Computed values

compound, space group, method, remark, energy per atom referenced to the P2/c atomic arrangement [meV atom⁻¹]
InNbO₄, #18, DFT (PBEsol), -, 82.07
InO₄Ta, #5, LC-ωPBE, doubtful: it includes the strain energy of another functional's geometry, 44.02
O₄WZn, #1, WC, doubtful: it includes the strain energy of another functional's geometry, 113.6
HgIn₄Te₃, #47, DFT (r2SCAN), doubtful, 20.32
GaO₄Ta, #1, hybrid DFT (HSE06), -, 40.80